Computed values

We ran DFT-r2SCAN on trigonal S₄Se₄TaW₃ (No. 156) (-0.5% strain applied along the [1-100] axis) and found that its D(E) averaged from about 0.4 eV below to about 0.4 eV above EF is 0.186 states/eV per atom.